Computed values

| Formula | System | Theory | Remark | 298 K enthalpy referenced to the isolated reactants [kJ mol⁻¹] |
|---|---|---|---|---|
| complex of Sn(CH3)Cl with Ga(CH3)2Cl formed when SnCl2 and Ga(CH3)3 exchange ligands in the gas phase | singlet state | PW6B95-D3(BJ)//ωB97X-D3(BJ) | not checked against measurements | -102.8 |
| the product complex of the gas-phase ligand exchange Cu(iPr-amd) + SiH2I2 → CuI + SiH2IN(C(CH3)(NCH(CH3)2))(CH(CH3)2) | singlet; iPr-amd: N,N'-diisopropylacetamidinate | PBE0-D3(BJ)//ωB97X-D3(BJ) | not checked against measurements | -276.9 |
| product complex of the gas-phase protonolysis Mo(N(CH3)2)4 + HI → Mo(N(CH3)2)3I + HN(CH3)2 | singlet state | r2SCAN-D4//ωB97X-D3(BJ) | not checked against measurements | -111.6 |
| product complex of the gas-phase protolysis ScCp3 + CH3OH → Sc(CH3O)Cp2 + CpH | singlet state | PBE0-D3(BJ)//ωB97X-D3(BJ) | not checked against measurements | -77.0 |
| reactant complex of the gas-phase addition MoO2(acac)2 + CH3OH → MoO(CH3O)(acac)2(OH) | singlet; acac: acetylacetonate | r2SCAN-D4//ωB97X-D3(BJ) | not checked against measurements | -34.8 |
| intermediate of the gas-phase reaction MoH2Cp2 + Si(CH3)(OSiH3)3 → MoH2(CH3)Cp + Si(OSiH3)3(cyclo[CHCHCHCHCH]) | singlet, whose only reacting bonds are the old Mo-C and the new Mo-C; second reactant: a molecular model of a methyl; surface modeled: a low-k organosilicate | ωB97M-V//ωB97X-D3(BJ) | not checked against measurements | 182.7 |
| the reactant complex of the gas-phase insertion IrCl3 + SiF2 → Ir(SiClF2)Cl2 | triplet | ωB97M-V//ωB97X-D3(BJ) | not checked against measurements; strong spin-orbit coupling is left out | -176.3 |
| complex of Hf(CH3O)3Cl with Al(CH3O)Cl2 formed when Hf(CH3O)4 and AlCl3 exchange ligands in the gas phase | singlet state | PBE0-D3(BJ)//ωB97X-D3(BJ) | not checked against measurements | -250.1 |
| intermediate of the gas-phase oxygen transfer Ir(CH2CHCH2)(CO)3 + N2O → IrO(CH2CHCH2)(CO)3 + N2 | singlet, in which the incoming O or N is bound to a CO's carbon | ωB97M-V//ωB97X-D3(BJ) | not checked against measurements | -222.7 |
| product complex of the gas-phase abstraction Sb(N(CH3)2)3 + O → Sb(CH3NCH2)(N(CH3)2)2 + OH | triplet spin state | PBE0-D3(BJ)//ωB97X-D3(BJ) | not checked against measurements | -219.8 |
| intermediate of the gas-phase ligand exchange AlF3 + Al(N(CH3)2)3 → Al(N(CH3)2)F2 + Al(N(CH3)2)2F | spin multiplicity 1, containing both the breaking and the forming bonds | PW6B95-D3(BJ)//ωB97X-D3(BJ) | not checked against measurements | -238.2 |
| pre-reaction complex of the gas-phase ligand exchange HfH2F2 + BH3 → HfH3F + BH2F | singlet state | ωB97M-V//ωB97X-D3(BJ) | not checked against measurements | -212.4 |
| gas-phase adduct of CoCl2 with HI preceding oxidative addition to form CoHCl2I | multiplicity = 4 | r2SCAN-D4//ωB97X-D3(BJ) | not checked against measurements | -40.6 |
| the reactant complex of the gas-phase protolysis Ga(CH3)3 + PH3 → Ga(CH3)2(PH2) + CH4 | singlet | r2SCAN-D4//ωB97X-D3(BJ) | not checked against measurements | -35.2 |
| reactant complex of the gas-phase abstraction Rh(EtCp)(cod) + H → Rh(cyclo[C(CH2CH2)CHCHCHCH])(cod) + H2 | doublet; cod: 1,5-cyclooctadiene | PBE0-D3(BJ)//ωB97X-D3(BJ) | not checked against measurements | -73.0 |
| reactant complex of the gas-phase ligand exchange SiH2Cl2 + Si(CH3)3(N(CH3)2) → SiHCl2N(CH3)2 + SiH(CH3)3 | singlet state | ωB97M-V//ωB97X-D3(BJ) | not checked against measurements | -23.2 |
| the reactant complex of the gas-phase protolysis SiHCl(OH)2 + H2O → SiH(OH)3 + HCl | singlet | PBE0-D3(BJ)//ωB97X-D3(BJ) | not checked against measurements | -29.2 |
| the reactant complex of the gas-phase abstraction Rh(EtCp)(chd) + OH → Rh(cyclo[CH2CHCHCHCHCH])(EtCp) + H2O | doublet; chd: 1,3-cyclohexadiene | r2SCAN-D4//ωB97X-D3(BJ) | not checked against measurements | -140.7 |
| entrance-channel complex for gas-phase formation of WO(SiHClF)F3 from WOF4 and SiHCl by insertion | singlet state | ωB97M-V//ωB97X-D3(BJ) | not checked against measurements | -66.8 |
| the reactant complex of the gas-phase protolysis WO(CH3O)Cl3 + CH3OH → WO(CH3O)2Cl2 + HCl | singlet | PW6B95-D3(BJ)//ωB97X-D3(BJ) | not checked against measurements | -68.2 |
| the reactant complex of the gas-phase protolysis CuI + CH3CH(CH3)OH → Cu(CH3CH(CH3)O) + HI | singlet | r2SCAN-D4//ωB97X-D3(BJ) | not checked against measurements | -135.8 |
| the reactant complex of the gas-phase oxidative addition Rh(acac) + H2S → RhH(acac)(SH) | triplet; acac: acetylacetonate | PBE0-D3(BJ)//ωB97X-D3(BJ) | not checked against measurements; a ground state's spin is unsure | -108.7 |
| the product complex of the gas-phase protolysis RuH(O)F3 + H2 → RuH2(O)F2 + HF | singlet | r2SCAN-D4//ωB97X-D3(BJ) | not checked against measurements; a species has a lower, rearranged form | -45.7 |
| reactant complex of the gas-phase ligand exchange MoCp2Cl2 + AlCl3 → MoCpCl3 + AlCpCl2 | singlet state | r2SCAN-D4//ωB97X-D3(BJ) | not checked against measurements; spin-contaminated | -148.2 |
| pre-reaction complex of the gas-phase ligand exchange MoH2Cl2 + BH3 → MoH3Cl + BH2Cl | triplet spin state | r2SCAN-D4//ωB97X-D3(BJ) | not checked against measurements | -171.6 |
| reactant complex of the gas-phase protolysis Ru(CH3)Cp(CO)2 + HCOOH → Ru(HCOO)(CH3)(CO)2 + CpH | singlet state | PBE0-D3(BJ)//ωB97X-D3(BJ) | not checked against measurements | -24.3 |
| reactant complex of the gas-phase insertion MoCp2Cl2 + SiF2 → Mo(SiClF2)Cp2Cl | singlet state | PBE0-D3(BJ)//ωB97X-D3(BJ) | not checked against measurements | -74.6 |
| reactant complex of the gas-phase ligand exchange Ti(N(CH3)2)2Cl2 + Al(CH3)3 → Ti(N(CH3)2)(CH3)Cl2 + Al(N(CH3)2)(CH3)2 | singlet state | PBE0-D3(BJ)//ωB97X-D3(BJ) | not checked against measurements | -72.6 |
| product complex of the gas-phase ligand exchange BHCl2 + BH3 → BH2Cl + BH2Cl | singlet state | ωB97M-V//ωB97X-D3(BJ) | not checked against measurements | -92.0 |
| the product complex of the gas-phase abstraction NbH3Cp2 + O → NbH2Cp2 + OH | triplet | ωB97M-V//ωB97X-D3(BJ) | not checked against measurements | -205.6 |
| product complex of the gas-phase ligand exchange Rh(acac)(cod) + AlI3 → Rh(cod)I + Al(acac)I2 | singlet; acac: acetylacetonate, cod: 1,5-cyclooctadiene | PBE0-D3(BJ)//ωB97X-D3(BJ) | not checked against measurements | -232.6 |
| gas-phase adduct of RhCl(PF3) with PH3 preceding oxidative addition to form RhH(PH2)Cl(PF3) | triplet spin state | PBE0-D3(BJ)//ωB97X-D3(BJ) | not checked against measurements | -105.1 |